Simulation summary

crystal  system  theory  remark  binding energy of F relative to an interstitial F 4.8 Å into the Al₀.₂₅Ga₀.₇₅N, EF at the VBM of Al₀.₂₅Ga₀.₇₅N (positive = bound) [eV]
interfacial N dangling bond backed by two Al and one Ga, with F added, in SiO₂ on the polar faces of Al₀.₂₅Ga₀.₇₅N  1.0 Å into the Al0.25Ga0.75N from interface 2, the N face, (000-1), of Al0.25Ga0.75N against SiO2  r²SCAN  one site in one model; the site was built around H, so may be tight; a lower structure may be missing; not checked against measurements  2.15